Calculated properties

| formula | space group | system | theory | result |
|---|---|---|---|---|
| orthorhombic PbAu2BaTe4 | #23 | - | PET-MAD-S 1.6 (machine-learned potential) | volume 34.9 Å³ per atom |
| tetragonal Ga2PdIrSr | #119 | - | SOGGA | DOS near EF (about ±0.2 eV) 0.451 states/eV per atom |
| tetragonal Ga3Ru2 | #139 | uniaxially strained by +0.75% along [100] | DFT-PBEsol | calculated band gap 0.00 eV |
| orthorhombic gallium(II) oxide | #71 | - | DFT-PBEsol | ε∞ (isotropic average) 4.957; direction-averaged n(0) 2.227 |